Simulation summary

With rev-vdW-DF2, we obtain for a neutral H interstitial in La2Ir3RhGe4 (P-4m2) (30-atom cell) a DOS near EF (about ±0.4 eV) of 0.547 states/eV per atom. Calculations on Pd5SnP (P4/mmm) with LDA (VWN) yield a DOS near EF (about ±0.4 eV) of 0.416 states/eV per atom. With r2SCAN+SOC, we obtain for the V_Sc[0] defect (site 1 of 2) in ScAuGa (P-6m2, hexagonal) (calculated in a cell of 36 atoms) (remark: doubtful) a DOS near EF (about ±0.4 eV) of 0.419 states/eV per atom. With DFT (r2SCAN), we obtain for the Pb_Sn defect in Ca3Au4Sn (R-3m, rhombohedral) (sublattice concentration 1/4) a DOS near EF (about ±0.4 eV) of 0.379 states/eV per atom. Calculations on Zr3AlN (Cmcm, orthorhombic) with SOGGA yield a DOS near EF (about ±0.4 eV) of 0.605 states/eV per atom. With rev-vdW-DF2, we obtain for CuAg3Al3 (R3, rhombohedral) a DOS near EF (about ±0.4 eV) of 0.312 states/eV per atom. With DFT (r2SCAN), we obtain for a neutral Sb-on-Te antisite (3-fold site) in BiSb2Te4 (R-3m) (28-atom cell) (remark: doubtful) a DOS near EF (about ±0.4 eV) of 0.390 states/eV per atom. With r2SCAN+D3(BJ), we obtain for the Mo_Zr defect (8-fold site) in Zr5Si3N (P6_3/mcm, hexagonal) (sublattice concentration 1/20) a DOS near EF (about ±0.4 eV) of 0.363 states/eV per atom. Calculations on the Ti_Ta defect (next to 12 Co, 1 Ta and 3 W) in Ta3WCo8 (P3m1, trigonal) (sublattice concentration 1/9) with hybrid DFT (HSE06) yield a DOS near EF (about ±0.4 eV) of 0.691 states/eV per atom. With DFT (r2SCAN), we obtain for ScTa5Nb10C8 (P3m1) (middle pair) a DOS near EF (about ±0.4 eV) of 0.442 states/eV per atom. With SG4, we obtain for the Hf_Sc defect in MgScNiCu (F-43m, cubic) (sublattice concentration 1/8) a DOS near EF (about ±0.4 eV) of 0.660 states/eV per atom. With optB88-vdW, we obtain for CsCl-type FeSi a DOS near EF (about ±0.4 eV) of 0.487 states/eV per atom. Calculations on V substituting for Cr in CrIr3 (Pm-3m) (1 in 8) with DFT (r2SCAN) yield a DOS near EF (about ±0.4 eV) of 0.711 states/eV per atom, a spin polarization near the Fermi level of 34.59 %, a net spin magnetic moment per cell of 10.2 μB and a largest local magnetic moment (spin contribution) of 2.432 μB. Calculations on the Zn_Al defect in HfFePtAl (F-43m, cubic) (sublattice concentration 1/8) with hybrid DFT (HSE06) yield a DOS near EF (about ±0.4 eV) of 0.258 states/eV per atom, a spin polarization near the Fermi level of 50.97 %, a net spin magnetic moment per cell of 15 μB and a largest local magnetic moment (spin contribution) of 2.733 μB. With DFT (PBEsol), we obtain for a neutral V-on-Ti antisite in Ta3TiVC5 (R3m) (40-atom cell) a DOS near EF (about ±0.4 eV) of 0.353 states/eV per atom. Calculations on Ba substituting for Sr in Sr4SbAs (P4/mmm) (1 in 16) with DFT (PBEsol) yield a DOS near EF (about ±0.4 eV) of 0.557 states/eV per atom. Calculations on the I_Te defect in Y5Ni2Te (Fmmm, orthorhombic) (sublattice concentration 1/4) with SOGGA yield a DOS near EF (about ±0.4 eV) of 1.017 states/eV per atom. With r2SCAN+rVV10, we obtain for the Cu_Mn defect in Ti3MnFe2 (P4/mmm, tetragonal) (sublattice concentration 1/4) a DOS near EF (about ±0.4 eV) of 0.451 states/eV per atom, a net spin magnetic moment per cell of 0.000 μB and a largest local magnetic moment (spin contribution) of 0.000 μB. Calculations on a neutral O interstitial in WIr3 (Pm-3m) (32-atom cell) with DFT (PBEsol) yield a DOS near EF (about ±0.4 eV) of 0.688 states/eV per atom. Calculations on the Bi_Ag defect in Co2AgS4 (I4_1/amd, tetragonal) (sublattice concentration 1/4) with DFT (PBEsol) yield a DOS near EF (about ±0.4 eV) of 0.426 states/eV per atom. With r2SCAN+rVV10, we obtain for the Ga_Au defect (site 3 of 3) in Pd2Au5Zn (Pbam, orthorhombic) (sublattice concentration 1/20) a DOS near EF (about ±0.4 eV) of 0.241 states/eV per atom. Calculations on the Ga_Al defect in V7Al (R-3m, rhombohedral) (sublattice concentration 1/4) with r2SCAN+SOC yield a DOS near EF (about ±0.4 eV) of 1.240 states/eV per atom. Calculations on Ni4In3Bi3 (Pm, monoclinic) with DFT (PBEsol) yield a DOS near EF (about ±0.4 eV) of 0.594 states/eV per atom, a G_Hill of 21.42 GPa, an aggregate Young's modulus Y (VRH) of 59.12 GPa and a ν_VRH of 0.380. Calculations on Nb2Ta3Al (R-3m, rhombohedral) with DFT (PBEsol) yield a DOS near EF (about ±0.4 eV) of 0.923 states/eV per atom. Calculations on the Nb_Pd defect (next to 9 Pd and 5 Ti) in Ti3Pd5 (P4/mmm, tetragonal) (sublattice concentration 1/20) with DFT (PBEsol) yield a DOS near EF (about ±0.4 eV) of 0.863 states/eV per atom. With DFT (PBEsol), we obtain for the V_Ru[0] defect (site 3 of 3) in Ru5CoAl6 (P4/mmm, tetragonal) (calculated in a cell of 24 atoms) a DOS near EF (about ±0.4 eV) of 0.669 states/eV per atom. With DFT (r2SCAN), we obtain for the P_As defect (site 2 of 2) in La6GeAs3S2 (P-1, triclinic) (sublattice concentration 1/9) a DOS near EF (about ±0.4 eV) of 0.258 states/eV per atom. Calculations on the Hf_Ca defect in CaLaIr (Pnma, orthorhombic) (sublattice concentration 1/8) with DFT (PBEsol) yield a DOS near EF (about ±0.4 eV) of 0.705 states/eV per atom. With DFT (r2SCAN), we obtain for Si substituting for Al in Hf2ZrAl (P4/mmm) (1 in 8) a DOS near EF (about ±0.4 eV) of 0.790 states/eV per atom. With HSE06+D3(BJ), we obtain for 4Hb-TaS2 (P63/mmc) a DOS near EF (about ±0.4 eV) of 0.430 states/eV per atom. With OFR2, we obtain for the Pt_Au[0] defect in Y3Pt2Au3 (P31m, trigonal) (calculated in a cell of 24 atoms) a DOS near EF (about ±0.4 eV) of 0.535 states/eV per atom. Calculations on the F_N defect (next to 3 Hf, 2 Ti and 1 Zr) in Hf5ZrTi2N4 (P1, triclinic) (sublattice concentration 1/12) with DFT (PBEsol) yield a DOS near EF (about ±0.4 eV) of 0.485 states/eV per atom.